Simulation summary

Within MACE-MPA-0+D3(BJ) (machine-learned potential), GaAlCu<sub>2</sub>O<sub>4</sub> (R-3m, No. 166) is found to have a shear modulus (VRH average) of 65.41 GPa, a Young's modulus (Voigt–Reuss–Hill average) of 173.0 GPa, an elastic constant C<sub>11</sub> of 247.7 GPa, an elastic constant C<sub>12</sub> of 84.64 GPa, an elastic constant C<sub>13</sub> of 94.91 GPa and an elastic constant C<sub>33</sub> of 480.2 GPa.

Within MACE-MPA-0+D3(BJ) (machine-learned potential), Sr3Bi2Se6 (R-3m) is found to have a shear modulus (VRH average) of 23.69 GPa, a Young's modulus (Voigt–Reuss–Hill average) of 60.09 GPa, an elastic constant C<sub>11</sub> of 79.65 GPa, an elastic constant C<sub>12</sub> of 24.51 GPa, an elastic constant C<sub>13</sub> of 30.08 GPa and an elastic constant C<sub>33</sub> of 61.79 GPa.

RhCo6Pt (P-6m2) was studied in DFT (PBEsol), where its shear modulus (VRH average) equals 107.2 GPa, its Young's modulus (Voigt–Reuss–Hill average) equals 280.6 GPa, its elastic constant C<sub>11</sub> equals 379.4 GPa, its elastic constant C<sub>12</sub> equals 196.4 GPa, its elastic constant C<sub>13</sub> equals 147.6 GPa and its elastic constant C<sub>33</sub> equals 460.0 GPa.

GaTlRb<sub>2</sub>Cl<sub>6</sub> (P4/mmm, No. 123) was studied in PET-OMat-S (machine-learned potential), where its shear modulus (VRH average) equals 8.26 GPa, its Young's modulus (Voigt–Reuss–Hill average) equals 21.87 GPa, its elastic constant C<sub>11</sub> equals 38.11 GPa, its elastic constant C<sub>12</sub> equals 13.06 GPa, its elastic constant C<sub>13</sub> equals 11.47 GPa and its elastic constant C<sub>33</sub> equals 38.02 GPa.

SnAg<sub>3</sub>Te<sub>4</sub> (Pmn2<sub>1</sub>, No. 31) was studied in SevenNet-l3i5 (machine-learned potential), where its shear modulus (VRH average) equals 9.32 GPa, its Young's modulus (Voigt–Reuss–Hill average) equals 25.74 GPa, its isotropic Poisson ratio (VRH) equals 0.381, its longitudinal sound speed in the polycrystalline material equals 2.882 km s⁻¹, its transverse sound velocity v<sub>t</sub> of the polycrystalline aggregate equals 1.265 km s⁻¹ and its Debye temperature (elastic) equals 131.3 K.

Within MACE-MPA-0 (machine-learned potential), RbPtO6I (P312) (on the lattice of KPtO6I) is found to have a shear modulus (VRH average) of 24.22 GPa, a Young's modulus (Voigt–Reuss–Hill average) of 63.75 GPa, an elastic constant C<sub>11</sub> of 130.8 GPa, an elastic constant C<sub>12</sub> of 60.14 GPa, an elastic constant C<sub>13</sub> of 34.36 GPa and an elastic constant C<sub>33</sub> of 57.75 GPa.

Al<sub>6</sub>PAs<sub>5</sub> (R3, No. 146) was studied in DFT (r2SCAN), where its shear modulus (VRH average) equals 45.03 GPa, its Young's modulus (Voigt–Reuss–Hill average) equals 113.4 GPa, its elastic constant C<sub>11</sub> equals 144.9 GPa, its elastic constant C<sub>12</sub> equals 52.98 GPa and its elastic constant C<sub>13</sub> equals 36.48 GPa.

KNa2Cl3 (P-3m1) was studied in DFT (LDA), where its shear modulus (VRH average) equals 15.06 GPa, its Young's modulus (Voigt–Reuss–Hill average) equals 38.55 GPa, its elastic constant C<sub>11</sub> equals 46.46 GPa, its elastic constant C<sub>12</sub> equals 16.64 GPa and its elastic constant C<sub>13</sub> equals 23.03 GPa.

Sn<sub>3</sub>Rh<sub>4</sub>HfLa<sub>2</sub> (P-4m2, No. 115) was studied in PET-MAD-S 1.6 (machine-learned potential), where its shear modulus (VRH average) equals 22.99 GPa, its Young's modulus (Voigt–Reuss–Hill average) equals 64.33 GPa, its elastic constant C<sub>11</sub> equals 129.1 GPa, its elastic constant C<sub>12</sub> equals 85.81 GPa, its elastic constant C<sub>13</sub> equals 95.52 GPa and its elastic constant C<sub>33</sub> equals 148.5 GPa.

Within PET-OMat-S (machine-learned potential), Ni<sub>2</sub>Fe<sub>5</sub>Mn (P4<sub>2</sub>/mmc, No. 131) is found to have a shear modulus (VRH average) of 51.70 GPa, a Young's modulus (Voigt–Reuss–Hill average) of 138.0 GPa, a highest phonon frequency at q = 0 for the cell used in the calculation of 299.7 cm⁻¹ and an isotropic Poisson ratio (VRH) of 0.335.

C<sub>7</sub>H<sub>5</sub>P (Pc, No. 7) (at the lattice parameters of C<sub>7</sub>H<sub>5</sub>As) was studied in rVV10, where its shear modulus (VRH average) equals 3.17 GPa, its Young's modulus (Voigt–Reuss–Hill average) equals 8.25 GPa and its isotropic Poisson ratio (VRH) equals 0.299.

CsAg2TlSe2 (P-3m1) was studied in DFT (PBEsol), where its shear modulus (VRH average) equals 16.19 GPa, its Young's modulus (Voigt–Reuss–Hill average) equals 42.38 GPa, its elastic constant C<sub>11</sub> equals 76.13 GPa, its elastic constant C<sub>12</sub> equals 42.00 GPa, its elastic constant C<sub>13</sub> equals 21.84 GPa and its elastic constant C<sub>33</sub> equals 39.10 GPa.